Calculated properties

We ran optB88-vdW//rev-vdW-DF2 on CCF3 adsorbed on Ir(100) (remark: the same calculation in rev-vdW-DF2 missed its lab check) and found that its formation energy (against CH4(g), HF(g) and H2(g)) is 2.58 eV.

When cyclo[CH2CHCHCHCHCH] adsorbed on Ru(0001) precovered with 3.9 CO per nm² (A = 1.02 nm²) is calculated with rev-vdW-DF2 (remark: this method missed its lab check on clean surfaces), the formation energy (against CH4(g) and H2(g)) is 3.82 eV and the change in adsorption energy from the clean surface (positive if weaker) is -0.10 eV.

We ran r2SCAN+rVV10//rev-vdW-DF2 on CHCCCHCHO(ads) on Rh(100) (remark: the same calculation in rev-vdW-DF2 missed its lab check) and found that its formation energy (against CH4(g), H2O(g) and H2(g)) is 5.62 eV.

We ran DFT-r2SCAN on interstitial F in amorphous In-Ga-Zn oxide (In:Ga:Zn = 3:1:2) (at a site where it rests at charge -1 as a fluoride ion, with F bonded to In at 2.27 Å, In at 2.28 Å, In at 2.44 Å, Fermi level at the conduction band minimum, against ½F2) (remark: a learned potential made the glass; not checked against measurements; one site in one model; includes a lasting rearrangement of the glass) and found that its formation energy (charge -1) is -2.93 eV.

We ran rev-vdW-DF2 on the SiHCl2 adsorbate on the NiSi(111) slab with mixed Ni–Si termination and a pre-existing Cl adlayer of 6.9 atoms/nm² (A = 1.16 nm²) (remark: this method missed its lab check on clean surfaces) and found that its formation energy (against HCl(g), SiH4(g) and H2(g)) is -1.80 eV and its change in adsorption energy from the clean surface (positive if weaker) is 0.85 eV.

We ran rev-vdW-DF2 on SiH2CH3 adsorbed on Si-terminated IrSi(011) (axes b < a < c) precovered with 8.9 CH3 per nm² (A = 1.57 nm²) (remark: this method missed its lab check on clean surfaces; the layer has a lower arrangement that the search missed) and found that its formation energy (against CH4(g), SiH4(g) and H2(g)) is -0.30 eV and its change in adsorption energy from the clean surface (positive if weaker) is 1.04 eV.

When AlH(CH3)2Cl on Al-terminated Ni2Al3(10-11) is calculated with optB88-vdW//rev-vdW-DF2 (remark: the same calculation in rev-vdW-DF2 missed its lab check), the formation energy (against Al(s), CH4(g), HCl(g) and H2(g)) is -2.29 eV.

We ran DFT-HSE06 on La on Al's site near the interface of amorphous Al2O3 on amorphous InGaZnO4 (0.7 Å into the amorphous InGaZnO4 from interface 2, at a site bonded to 4 O, Fermi level at the VBM of amorphous InGaZnO4, against double hcp La and fcc Al) (remark: one site in one model; includes a wider rearrangement of the stack; a hybrid's energy for a metal is a doubtful reference; not checked against measurements) and found that its formation energy (charge 0) is 0.34 eV.